First-principles data

With CCSD(T)//ωB97X-D3(BJ), we obtain for the gas-phase electron-impact dissociative ionization e + TeI$_{2}$ → TeI⁺ + I + 2e (remark: not checked against measurements) a thermochemical threshold energy at 0 K of 9.84 eV.
With r2SCAN+rVV10, we obtain for H2 adsorbed on amorphous Si3N4 with 4.3 NH2 and 4.3 NH per nm², carrying the product of N-H* + Ru(EtCp)2 → N-Ru(EtCp)* + EtCpH (surface cell area 1.16 nm²) (remark: not checked against measurements; one patch of a glass that a learned potential made; the precursor's own reaction is doubtful; the slab has a lower form) a molecular adsorption energy (negative if bound) of -0.11 eV.
Calculations on an F atom (in F4S, which has no bond to the surface; bonded to S; accepting an H bond from O; one of 2 alike) of reacted SF6 (split into F4S (with no bond to the surface) and 2 × F (on Si)) on (OH + H)/Si(100)-(2×1) (one pair per dimer, all OH on one side of the row) (surface coverage 0.85 nm⁻²) with PBEsol ΔSCF on r2SCAN+rVV10 geometries (remark: its lab check passed, but had no case like this; other products may be lower) yield a core-level F 1s binding energy (from the vacuum level of the adsorbate-free surface, calibrated to one measured line) of 689.87 eV.
Calculations on H diffusing interstitially in dinickel silicide (Pnma, no. 62) (∥ [010] (fastest axis), w/o tunneling) with PBEsol + harmonic transition-state theory on rescaled r2SCAN geometries and vibrations (remark: not checked against measurements; reaching this path from the most stable site may cost more) yield a log10 of the diffusivity in m²/s (100 °C) of -13.1, a log10 of the diffusivity in m²/s (400 °C) of -9.9, a log10 of the diffusivity in m²/s (800 °C) of -8.4, an activation energy of diffusion (Arrhenius slope at 400 °C) of 0.53 eV and a log10 of the diffusion prefactor D0 in m²/s (400 °C) of -6.0.
Calculations on a layer of CHC adsorbed on the scandium/silicon-terminated (010) facet of ScSi (indexed with c < a < b) (supercell area of 1.16 nm²) with optB88-vdW//rev-vdW-DF2 (remark: not checked against measurements; the surface itself rearranges; at best metastable in rev-vdW-DF2; lies above a mixture of thinner and denser layers in rev-vdW-DF2) yield a mean formation energy per adsorbate (8.6 per nm², against CH4(g) and H2(g)) of 3.45 eV.
With rev-vdW-DF2//r2SCAN+rVV10, we obtain for PCl3 adsorbed on bare anatase TiO2(101) (coverage 0.86 per nm², intact) (remark: not checked against measurements; at best metastable, as a reacted form is lower in r2SCAN+rVV10) an adsorption energy (negative if bound) of -0.59 eV.
Calculations on the gas-phase ion-pair formation e⁻ + SiMe2(NHMe) → SiMe2⁻ + NHMe⁺ (rearranged) + e⁻ with CCSD(T)//ωB97X-D3(BJ) (remark: not checked against measurements) yield a thermochemical threshold energy at 0 K of 8.65 eV.
With r2SCAN+rVV10//rev-vdW-DF2, we obtain for CH$_{3}$OH* → CH$_{3}$O* + H* on EtCp-precovered Ru(0001) (1.9 EtCp/nm²) (supercell area of 1.59 nm²) (remark: the same calculation in rev-vdW-DF2 missed its lab check on clean surfaces' barriers; it binds differently on the clean surface; the clean surface's cell may differ in width) an energy of the transition state less that on the clean surface, both relative to the gas of 0.04 eV.